Computed values

HSE gives ordered NbTe1.5S0.5 (P3m1) a calculated band gap of 0.00 eV.